Computed values

When ZnPb3Se4 in Pm-3m, cubic is calculated with optB88-vdW (remark: doubtful: it includes the strain energy of another functional's geometry), the energy of mixing from PbSe and ZnSe in the Fm-3m structure is 94.61 meV/atom.
We ran HISS on Zn3PbSe4 in Pm-3m, cubic (remark: doubtful: the cell and its end members may not have kept one structure) and found that its energy of mixing from PbSe and ZnSe in the Fm-3m structure is 149.6 meV/atom.